First-principles data

C at an interstitial site near the interface between (1-100)-oriented 4H-SiC and its SiO2 overlayer (depth 1.1 Å in amorphous SiO2 measured from interface 1, bonds to 1 C and 1 O in the +2 charge state and to 1 O in the -2 state) was studied in HSE06 (remark: one site in one model), where its net spin moment of the cell at charge +2 equals 0.00 μ_B, its d(C–O), shortest bond of the C atom, q = +2 equals 1.131 Å and its IAO-based partial atomic charge on C at total charge +2 equals 0.55 e.

Within HSE06, a Ge dangling bond (Ge_3≡Ge•) with added Cl near the GeO2/Ge(001) interface (distance from interface 2 into the Ge: 1.5 Å) (remark: one site in one model) is found to have a net spin moment of the cell at charge 0 of 0.00 μ_B, a d(Cl–Ge), shortest bond of the Cl atom, q = 0 of 2.203 Å and an IAO-based partial atomic charge on Cl at total charge 0 of -0.26 e.

Within HSE06, an O vacancy with added H near the interface of monoclinic HfO2(001) on amorphous SiO2 (interface 1, 0.2 Å deep in the monoclinic HfO2) (remark: one site in one model) is found to have a net spin moment of the cell at charge -1 of 0.00 μ_B, a d(H–Hf), shortest bond of the H atom, q = -1 of 1.926 Å and an IAO-based partial atomic charge on H at total charge -1 of -0.30 e.

interstitial H near the SiO2/Si0.5Ge0.5(001) interface, with Si0.5Ge0.5 strained to match Si (site in a-SiO2 at 1.1 Å from interface no. 2, coordinated by 2 Si in the +1 state and by 1 Si in the -1 state) was studied in HSE06 (remark: one site in one model; its rebonding leaves an atom further out short of a bond; its depth differs with its charge), where its net spin moment of the cell at charge -1 equals 0.00 μ_B, its d(H–Si), shortest bond of the H atom, q = -1 equals 1.530 Å and its IAO-based partial atomic charge on H at total charge -1 equals -0.18 e.

Within HSE06, interstitial Si near the interface of SiO2 on Si(001) (model 3) (4.2 Å into the amorphous SiO2 from interface 1, bonded to 4 O at charge +2, bonded to 3 O + 1 Si at charge 0) (remark: one site in one model; the defect moves or rebonds away from this site) is found to have a net spin moment of the cell at charge +1 of 1 μ_B, a d(Si–O), shortest bond of the Si atom, q = +1 of 1.610 Å, an IAO-based partial atomic charge on Si at total charge +1 of 1.84 e and a peak single-atom spin from Hirshfeld population analysis, on Si, in the +1 charge state of 0.59 μ_B.

an OH-decorated N vacancy near the interface of Si3N4 on an Si(001) substrate (distance from interface 1 into the Si: 0.1 Å) was studied in HSE06 (remark: one site in one model; the passivant doesn't stay bonded at the defect), where its net spin moment of the cell at charge +1 equals 1 μ_B and its peak single-atom spin from Hirshfeld population analysis, on Si, in the +1 charge state equals 0.49 μ_B.

carbon on the oxygen site with added hydrogen near the interface of a-SiO2 on a-InGaZnO4 (within non-crystalline InGaZnO4, 2.5 Å from interface no. 2) was studied in HSE06 (remark: one site in one model), where its net spin moment of the cell at charge -1 equals 0.00 μ_B.

Within RPBE-D3(0) on r2SCAN+rVV10 geometries, one Cl atom on free-standing monolayer 1H-MoS2 with two S vacancies, one in each face and as close as they can be (in its as-landed position) is found to have a net magnetic moment of 1 μ_B.

Within rev-vdW-DF2 on r2SCAN+rVV10 geometries, one Se atom on free-standing monolayer 1H-WSe2 with two Se vacancies, one in each face and as close as they can be (at the transition state for permeation) (remark: bonds of the sheet break open; changing places with one of the sheet's atoms may be far easier) is found to have a net magnetic moment of 2 μ_B.

Within HSE06, N on O's site near the interface of SiO2 on the polar faces of Al0.25Ga0.75N (1.2 Å into the amorphous SiO2 from interface 2, the N face, (000-1), of Al0.25Ga0.75N against SiO2, at a site bonded to 2 Si) (remark: one site in one model) is found to have a net spin moment of the cell at charge 0 of 1 μ_B, a d(N–Si), shortest bond of the N atom, q = 0 of 1.732 Å, an IAO-based partial atomic charge on N at total charge 0 of -1.11 e and a peak single-atom spin from Hirshfeld population analysis, on N, in the 0 charge state of 0.69 μ_B.

N on Si's site with added H near the interface of HfO2 on Si(001) (1.8 Å into the Si from interface 1, the upper (001) face of Si against HfO2) was studied in HSE06 (remark: one site in one model; its depth differs with its charge), where its net spin moment of the cell at charge 0 equals 0.00 μ_B.

Within HSE06, a Ga vacancy with added H near the interface of Al2O3 on GaN(0001) (3.4 Å into the GaN from interface 1, the Ga face, (0001), of GaN against Al2O3) (remark: one site in one model; the defect moves or rebonds away from this site) is found to have a net spin moment of the cell at charge +5 of 1 μ_B, a d(H–N), shortest bond of the H atom, q = +5 of 1.014 Å, an IAO-based partial atomic charge on H at total charge +5 of 0.28 e and a peak single-atom spin from Hirshfeld population analysis, on N, in the +5 charge state of 0.33 μ_B.

Within HSE06, the Sn_Si point defect near the Si4O5N2/Si(001) interface (at a depth of 1.2 Å in amorphous Si4O5N2 from interface 2, with 1 N and 3 O nearest neighbors) (remark: one site in one model) is found to have a net spin moment of the cell at charge -2 of 0.00 μ_B, a d(Sn–O), shortest bond of the Sn atom, q = -2 of 2.056 Å and an IAO-based partial atomic charge on Sn at total charge -2 of 0.91 e.

Within RPBE-D3(0) on r2SCAN+rVV10 geometries, one O atom on free-standing monolayer h-BN, four-atom hole around one N (that N and its three neighbours removed) (in its deepest site) (remark: bonds of the sheet break open) is found to have a net magnetic moment of 1.96 μ_B.

P substituting for O in free-standing monolayer BiOCl was studied in HSE06 (remark: such sites, shapes and spins missed their lab check), where its N_↑ − N_↓ (q = 0) equals 1 μ_B, its d(P–Bi) to the nearest neighbour at q = 0 equals 2.60 Å, its atomic charge of P by Bader partitioning, total charge 0 equals -0.52 e, its N_↑ − N_↓ (q = -1) equals 0.0 μ_B, its d(P–Bi) to the nearest neighbour at q = -1 equals 2.58 Å and its atomic charge of P by Bader partitioning, total charge -1 equals -0.74 e.

Within HSE06, V_Si near the interface of HfO2-capped SiO2 on Si(110) (0.8 Å into the Si from interface 1, the upper (110) face of Si against SiO2, at a site bonded to 1 O + 3 Si) (remark: one site in one model) is found to have a net spin moment of the cell at charge +1 of 1 μ_B, a shortest O-Si distance across the vacancy in charge state +1 of 1.64 Å and a peak single-atom spin from Hirshfeld population analysis, on Si, in the +1 charge state of 0.52 μ_B.

W-substitutional Cd in freestanding ML 2H-WS2 was studied in HSE06 (remark: such sites, shapes and spins missed their lab check), where its N_↑ − N_↓ (q = +1) equals 1 μ_B, its d(Cd–S) to the nearest neighbour at q = +1 equals 2.60 Å, its atomic charge of Cd by Bader partitioning, total charge +1 equals 0.89 e, its d(Cd–S) to the nearest neighbour at q = 0 equals 2.61 Å, its atomic charge of Cd by Bader partitioning, total charge 0 equals 0.91 e and its d(Cd–S) to the nearest neighbour at q = -1 equals 2.60 Å.

Within HSE06, a Ga vacancy near the interface of Al2O3 on As-terminated In0.5Ga0.5As(001) (5.4 Å into the In0.5Ga0.5As from interface 1, the upper As-terminated (001) face of In0.5Ga0.5As against Al2O3, at a site bonded to 4 As) (remark: one site in one model; the defect moves or rebonds away from this site) is found to have a net spin moment of the cell at charge +3 of 0.00 μ_B and a shortest distance between As atoms on opposite sides of the vacancy, charge state +3 of 2.48 Å.

W on Si's site near the interface of pseudomorphic Si0.75Ge0.25 on Si(001) (2.1 Å into the Si0.75Ge0.25 from interface 1, at a site bonded to 4 Si) was studied in HSE06 (remark: one site in one model), where its net spin moment of the cell at charge 0 equals 2 μ_B, its d(W–Si), shortest bond of the W atom, q = 0 equals 2.440 Å, its IAO-based partial atomic charge on W at total charge 0 equals 0.42 e and its peak single-atom spin from Hirshfeld population analysis, on W, in the 0 charge state equals 1.57 μ_B.

an H interstitial near the interface of fully strained Al0.5Ga0.5N on GaN(0001) (z = 5.1 Å into the GaN from interface 2, GaN N face (000-1) against Al0.5Ga0.5N, coordination 1 N (q = +1) and 3 Ga (q = -1)) was studied in HSE06 (remark: one site in one model), where its net spin moment of the cell at charge 0 equals 1 μ_B, its IAO-based partial atomic charge on H at total charge 0 equals 0.05 e and its peak single-atom spin from Hirshfeld population analysis, on H, in the 0 charge state equals 0.36 μ_B.

Al on Si's site near the interface of Si3N4 on the polar faces of Al0.25Ga0.75N (1.7 Å into the amorphous Si3N4 from interface 1, the metal face, (0001), of Al0.25Ga0.75N against Si3N4, at a site bonded to 4 N) was studied in HSE06 (remark: one site in one model), where its net spin moment of the cell at charge 0 equals 1 μ_B, its d(Al–N), shortest bond of the Al atom, q = 0 equals 1.828 Å, its IAO-based partial atomic charge on Al at total charge 0 equals 1.11 e and its peak single-atom spin from Hirshfeld population analysis, on N, in the 0 charge state equals 0.54 μ_B.

an O vacancy with 2 N in place of 2 O beside it near the interface of Al2O3 on Al0.25Ga0.75N(0001) (Al0.25Ga0.75N(0001)/a-Al2O3, Ga face, interface 1, distance 0.8 Å into a-Al2O3) was studied in HSE06 (remark: one site in one model), where its net spin moment of the cell at charge +4 equals 0.00 μ_B.

a single chlorine atom on a pristine suspended graphene membrane (in its as-landed position) was studied in HSE06-D3(BJ) on r2SCAN+rVV10 geometries (remark: the spin state depends on the k-mesh), where its net magnetic moment equals 0.94 μ_B.

a Ga vacancy near the SiO2/GaN(1-100) interface (6.2 Å deep in GaN, measured from interface 2, 4-fold coordinated by N) was studied in HSE06 (remark: one site in one model), where its net spin moment of the cell at charge -3 equals 0.00 μ_B and its shortest distance between N atoms on opposite sides of the vacancy, charge state -3 equals 3.43 Å.

the Cl adatom on the S side of free-standing monolayer Janus 2H-MoSSe was studied in HSE06 (remark: such sites, shapes and spins missed their lab check), where its N_↑ − N_↓ (q = +1) equals 0.0 μ_B, its d(Cl–S) to the nearest neighbour at q = +1 equals 2.01 Å, its height of the Cl atom above the outermost atomic plane (q = +1) equals 1.90 Å, its atomic charge of Cl by Bader partitioning, total charge +1 equals -0.15 e, its N_↑ − N_↓ (q = 0) equals 1 μ_B and its d(Cl–S) to the nearest neighbour at q = 0 equals 2.43 Å.